trigonal KLiPdCl$_6$ in #149, bromine-for-chlorine substitution ($\mathrm{Br_{Cl}}$), substitution level 1/36 by DFT (PBEsol) => energy of substitution 0.2 eV
hexagonal ordered K$_2$Mg$_{0.5}$Cd$_{0.5}$Sn in #187, strontium-for-potassium substitution ($\mathrm{Sr_{K}}$) (next to 4 K, 3 Mg and 4 Sn), substitution level 1/16 by r²SCAN+SOC (remark: doubtful: it includes the strain energy of another functional's geometry) => energy of substitution -0.4 eV